compound & space group & case & functional & result \\
\hline
HfZrO$_4$ (hafnium zirconate) & P-4m2 & +1% biaxial strain in the (110) plane, other dimensions held & DFT (PBE) & nearest-neighbor distance averaged over all atoms 2.078 Å; min. O–1NN distance 2.077 Å; first-shell O bond distance (max.) 2.078 Å \\
ZrSn$_2$S$_6$ & - & nanosheet, on the lattice of TiSn2S6 & DFT (PBE) & nearest-neighbor distance averaged over all atoms 2.561 Å; distance between the outermost atomic planes 3.044 Å; average of the 6 shortest interatomic distances from the Zr site 2.575 Å \\
CrTaN$_2$ & P4/mmm & on the lattice of TiTaN2 & DFT (PBE) & nearest-neighbor distance averaged over all atoms 2.162 Å; average of the 6 shortest interatomic distances from the Cr site 2.170 Å \\
HfTiN2 & P4/mmm & +1.2% shear strain between [100] and [001] & r2SCAN meta-GGA & nearest-neighbor distance averaged over all atoms 2.198 Å; min. Hf–1NN distance 2.198 Å; first-shell Hf bond distance (max.) 2.200 Å \\
MgSnO$_2$ & Pmn2$_1$ & on the lattice of MgZnO2 & DFT (PBEsol) & nearest-neighbor distance averaged over all atoms 1.976 Å; average of the 4 shortest interatomic distances from the Sn site 2.272 Å \\
SrGeCl$_4$ & P4/nmm & on the lattice of BaGeCl4 & rev-vdW-DF2 & nearest-neighbor distance averaged over all atoms 2.690 Å; average of the 13 shortest interatomic distances from the Sr site 3.454 Å \\
ZrTaNb$_2$N$_4$ & P3m1 & +2.4% biaxial strain in the (0001) plane, other dimensions held & r2SCAN meta-GGA & nearest-neighbor distance averaged over all atoms 2.242 Å; min. N–1NN distance 2.213 Å; first-shell N bond distance (max.) 2.316 Å \\
TaVNb$_2$O$_{10}$ & P1 & -4.5% biaxial strain in the (010) plane, other dimensions held & DFT (PBE) & nearest-neighbor distance averaged over all atoms 1.801 Å; min. Nb–1NN distance 1.773 Å; first-shell Nb bond distance (max.) 2.194 Å \\
Cu6SeS5 & Cm & -2.4% biaxial strain in the (010) plane, other dimensions held & r2SCAN meta-GGA & nearest-neighbor distance averaged over all atoms 2.189 Å; min. Se–1NN distance 2.219 Å; first-shell Se bond distance (max.) 2.336 Å \\
PbAl$_2$SnO$_6$ & P4/mmm & on the lattice of PbRu2SnO6 & DFT (PBE) & nearest-neighbor distance averaged over all atoms 2.115 Å; average of the 6 shortest interatomic distances from the Al site 1.989 Å \\
ScGaN$_2$ & R-3m & +1% biaxial strain in the (10-10) plane, other dimensions held & DFT (PBE) & nearest-neighbor distance averaged over all atoms 2.194 Å; min. N–1NN distance 2.180 Å; first-shell N bond distance (max.) 2.241 Å \\
Ta$_4$GeC$_3$ & P-43m & on the lattice of Ti4GeC3 & DFT (PBE) & nearest-neighbor distance averaged over all atoms 2.122 Å; average of the 3 shortest interatomic distances from the Ta site 2.070 Å \\
Pb2GaNbO6 & P4/mmm & on the lattice of Pb2InNbO6 & DFT (PBE) & nearest-neighbor distance averaged over all atoms 2.186 Å; average of the 6 shortest interatomic distances from the Ga site 2.096 Å \\
In$_3$GaAs$_4$ & R3m & +1.6% biaxial strain in the (0001) plane, other dimensions held & r2SCAN meta-GGA & nearest-neighbor distance averaged over all atoms 2.597 Å; min. Ga–1NN distance 2.468 Å; first-shell Ga bond distance (max.) 2.595 Å \\
Hg$_3$AsSe$_4$I & P6$_3$mc & +3.38% shear strain between [1-100] and [11-20] & PBE+D3(BJ) & nearest-neighbor distance averaged over all atoms 2.594 Å; min. Se–1NN distance 2.435 Å; first-shell Se bond distance (max.) 2.694 Å \\
Ti$_2$CuZnSi$_4$ & P-4m2 & +3.6% biaxial strain in the (110) plane, other dimensions held & DFT (PBEsol) & nearest-neighbor distance averaged over all atoms 2.544 Å; min. Cu–1NN distance 2.521 Å; first-shell Cu bond distance (max.) 2.612 Å \\